| Compound | Space group | Case | Functional | Remark | Isotropic HFCC for lanthanum-139 [MHz] | b(¹³⁹La) (A∥ = a_iso + 2b) [MHz] |
|---|---|---|---|---|---|---|
| hexagonal La₂O₃ | P3̄m1 | lanthanum vacancy, charge 0, spin 1/2, about C1 symmetry, nucleus: La with 7 O at 2.27 to 2.86 Å, 3.35 Å from the atom with the most spin | PBEsol on HSE06 geometries | a lower, rearranged state exists; the state is in doubt; the isotropic part lacks core polarization | 6.76 | 15.0 |